Computed values

InAl₂N₃ (space group Cc, no. 9); r²SCAN; elastic constant C11: 358 GPa; elastic constant C12: 119 GPa; elastic constant C13: 82.3 GPa; elastic constant C22: 356 GPa; elastic constant C23: 88.0 GPa; elastic constant C33: 370 GPa
Ca₄ZnCoSi₄O₁₄ (space group P4̄, no. 81); r²SCAN+U and HSE06; elastic constant C16: 0.4 GPa
W₂SeS₃ (space group P6̄m2, no. 187); r²SCAN+rVV10 and r²SCAN; elastic constant C11: 243 GPa; elastic constant C12: 54.6 GPa; elastic constant C13: 10.3 GPa; elastic constant C33: 49.0 GPa; elastic constant C44: 16.0 GPa
HgZnTe₂ (space group Cm, no. 8); r²SCAN+rVV10 and r²SCAN; elastic constant C46: 5.7 GPa
K4BaSi3O9 (space group Ama2); r²SCAN; elastic constant C44: 29.9 GPa; elastic constant C55: 30.4 GPa; elastic constant C66: 39.3 GPa
LaMoO₄Br (space group Pc, no. 7); r²SCAN; elastic constant C11: 133 GPa; elastic constant C12: 30.1 GPa; elastic constant C13: 47.4 GPa; elastic constant C22: 101 GPa; elastic constant C23: 63.9 GPa; elastic constant C33: 116 GPa
Ba₂(TeO₂)(TeO₃) (space group Pm, no. 6); r²SCAN; elastic constant C11: 84.0 GPa; elastic constant C12: 41.8 GPa; elastic constant C13: 24.2 GPa; elastic constant C22: 87.7 GPa; elastic constant C23: 23.4 GPa; elastic constant C33: 65.6 GPa
Be₂Ge₂As₃P (space group C2, no. 5); r²SCAN; elastic constant C46: -0.1 GPa
BaB2O4 (space group R3c); r²SCAN; elastic constant C11: 133 GPa; elastic constant C12: 69.1 GPa; elastic constant C13: 27.9 GPa; elastic constant C33: 56.1 GPa; elastic constant C44: 2.0 GPa; elastic constant C14: -4.1 GPa [experimental value: C11 = 123.8 GPa (β, single crystal, 298 K), C12 = 60.3 GPa (β, single crystal, 298 K), C13 = 49.4 GPa (β, single crystal, 298 K), C33 = 53.3 GPa (β, single crystal, 298 K), C44 = 7.8 GPa (β, single crystal, 298 K)]
wurtz-kesterite Ag₂CdSnS₄; r²SCAN+rVV10 and r²SCAN; elastic constant C46: 0.4 GPa
ErCrO4 (space group I4122); r²SCAN+U and HSE06; elastic constant C11: 249 GPa; elastic constant C12: 70.6 GPa; elastic constant C13: 96.6 GPa; elastic constant C33: 335 GPa; elastic constant C44: 54.1 GPa; elastic constant C66: 19.7 GPa
KCu₂VSe₄ (space group Ama2, no. 40); r²SCAN; elastic constant C44: 9.9 GPa; elastic constant C55: 7.1 GPa; elastic constant C66: 6.3 GPa